[HSE06] LuCo2As2 [I4/mmm]: V/N = 15.3 Å^3/atom
[PET-OMat-S (machine-learned potential)] MnPtPdCu [F-43m] (remark: not the ground state): V/N = 14.3 Å^3/atom